Calculated properties

Q: What does r²SCAN give for Ta on the Ti site at the (113) twin boundary in C54 TiSi2 (substituting on the most open Ti site, one solute atom per 0.72 nm², with a the shortest axis and c the longest) (remark: not checked against measurements)?
A: The bulk-to-segregation-site energy difference for the solute, substitutional in bulk TiSi2 as reference (negative = exothermic segregation) is 0.25 eV.